DFT results

monoclinic ordered HgS₀.₂₅Se₀.₇₅ (Cm, No. 8)
functional: Stillinger-Weber (force field)
lowest zone-center optical phonon frequency (negative if imaginary): 47.10 cm-1

trigonal vanadium disulfide (P-3m1, No. 164), on the lattice of HfS2
functional: LDA (VWN)
density of states at the Fermi energy: 0.692 states/eV per atom
Fermi velocity averaged over the Fermi surface: 1.319 10⁵ m/s
spin polarization near EF: 85.35 %
largest local magnetic moment (spin contribution): 1.091 μB